- sublimation Al(C7H18N2)H3(s) → Al(C7H18N2)H3(g) (C7H18N2 has SMILES CN(C)CCCN(C)C), chain structure, space group Pbca, 8 formula units per primitive cell: PBE0-D4//rev-vdW-DF2 (remark: the same calculation in rev-vdW-DF2 missed its lab check on differences between like compounds) static energy of sublimation ΔE_sub, phonons and molecular vibrations excluded 114.3 kJ/mol, approximate solid-to-gas enthalpy change at 298 K (static energy change − 2RT) 109.3 kJ/mol, static sublimation energy (D4 dispersion term only) 74.5 kJ/mol